Computed values

Within PBEsol, ordered MgS0.5Te0.5 (P3m1) (pressurized to 2 GPa) is found to have a lowest optical-branch frequency at the BZ center (negative for an imaginary mode) of 55.76 cm⁻¹, an average κ_L at room temperature of 6.316 W/m·K, a κ_L perpendicular to c at room temperature of 6.797 W/m·K and a mean κ_lat of the monoisotopic crystal at room temperature of 6.446 W/m·K.
ordered ZnSe0.75Te0.25 (I-42m) was studied in PBEsol, where its cell volume per atom equals 23.7 Å³ per atom.
Within PBEsol, AgZr2As4 (P-4m2) is found to have a DOS within ~0.2 eV of E_F of 0.206 states/eV per atom, a Hill shear modulus of 53.59 GPa, a Young's modulus E in the Hill approximation of 138.1 GPa, an elastic tensor component C11 of 190.5 GPa, an elastic tensor component C12 of 93.86 GPa and an elastic tensor component C13 of 72.83 GPa.
Within PBEsol, CuMoFr2I6 (Fm-3m) (remark: not the ground state) is found to have a cell volume per atom of 35.8 Å³ per atom.